Calculated properties

With r2SCAN with HSE06 band edges, we obtain for Sm at the Zr position (SmZr) in monoclinic zirconium oxide (space group P21/c) (in the growth that favours it most) a formation energy with Fermi level at valence band top (charge +1) of 1.84 eV, a formation energy with Fermi level at valence band top (charge 0) of 2.25 eV and a formation energy with Fermi level at valence band top (charge -1) of 3.01 eV.
With r2SCAN+rVV10 with HSE06 band edges, we obtain for a Cl vacancy (VCl) in Cl4I2Rb2Se (space group I4/m) (in equilibrium with the phases into which the crystal would decompose) a formation energy with Fermi level in mid gap of 0.73 eV.
With r2SCAN with HSE06 band edges, we obtain for an interstitial H atom (H_i) in Cd5OS4 (space group I-4m2) a transition level above valence band (+1/0) of 1.72 eV and a transition level below conduction band (+1/0) of 0.02 eV.
With DFT-HSE06, we obtain for F at the S position complexed with a Mo vacancy (FS–VMo) in molybdenite (molybdenum(IV) sulfide) (space group P63/mmc) (remark: shallow levels aren't counted) a highest stable charge of 0 e and a lowest stable charge of -2 e.
With DFT-r2SCAN, we obtain for a (10-10) slab of AlErZn (space group P63/mmc) (top layer a half layer of Er, then ZnAl) a surface energy of 1.85 J/m2.
With r2SCAN with HSE06 band edges, we obtain for Fe on Zn's site in kesterite Cu2ZnGeS4 (space group I-4) a zero phonon line (electron capture at charge +1) of 1.47 eV, a relaxation energy (electron capture at charge +1) of 0.10 eV, an emission peak if radiative (electron capture at charge +1) of 1.37 eV and an emission width at 300 K (electron capture at charge +1) of 0.17 eV.
Calculations on a (001) slab of AgBF4 (silver fluoroborate) (space group Pnma) (top layer F, then F and Ag) with DFT-r2SCAN yield an outer atoms move out from slab middle (F) of -0.02 Å.
With r2SCAN+rVV10, we obtain for a randomly substituted solid solution of HgxZn1−xTe (x = 0.114) (space group F-43m) a mean nearest neighbour distances (Hg–Te) of 2.80 Å and a mean nearest neighbour distances (Zn–Te) of 2.64 Å.
With r2SCAN with HSE06 band edges, we obtain for a Sn antisite on the Zn site (SnZn) in As4SiSnZn2 (space group I-4) (site 2a at 0 0 0) a unpaired electrons (charge +2) of 0.00, a unpaired electrons (charge +1) of 1 and a unpaired electrons (charge 0) of 0.00.
With DFT-HSE06, we obtain for Zn at the Li position (ZnLi) in β-trilithium phosphate (space group Pmn21) (site 4b at 0.25 0.33 0.5) a transition level above valence band (+1/-1) of 6.16 eV and a transition level below conduction band (+1/-1) of 1.85 eV.
Calculations on N at the O position (NO) in Ba2LaO6Sb (space group R-3) with DD-RSH-CAM (remark: further charges may be stable) yield a transition level above valence band (+3/+2) of 1.24 eV, a transition level below conduction band (+3/+2) of 6.00 eV, a transition level above valence band (+2/0) of 2.68 eV, a transition level below conduction band (+2/0) of 4.56 eV, a transition level above valence band (0/-1) of 3.40 eV and a transition level below conduction band (0/-1) of 3.84 eV.
Calculations on a (110) slab of full-Heusler Ni2SnTi (top layer Ni2SnTi, then Ni2SnTi) with DFT-r2SCAN yield a surface energy of 1.59 J/m2.
With DFT-HSE06, we obtain for Hf on Si's site next to Mg on Si's site in alpha-quartz SiO2 (space group P3221) (remark: shallow levels aren't counted) a lowest stable charge of -2 e.
Calculations on Sc on Ga's site next to Si on Ga's site in wurtzite GaN (space group P63mc) with DFT-r2SCAN yield a binding energy (positive if they attract) (Sc_Ga(0) + Si_Ga(+1) → Sc_Ga–Si_Ga(+1)) of 0.10 eV.
Calculations on a (10-1) slab of HO6SrTeV (space group P21/c) (top layer O, then O (out of VO), Sr (out of SrO), O (out of SrO), Te, V (out of VO), HO and O) with DFT-r2SCAN yield a filled surface states above valence top of 0.20 eV and a tensile surface stress averaged over directions of 0.1 N/m.
Calculations on Li at the Ca position (LiCa) in BaCaGa4O8 (space group Imm2) with DFT-HSE06 yield a transition level above valence band (+1/-1) of 1.39 eV and a transition level below conduction band (+1/-1) of 3.53 eV.